When the Al1 Cu3 Ni4(1 0 0) surface (space group #139) (slab thickness = 5.4 Å) is calculated with HSE12s, the E_vac − E_F is 4.65 eV.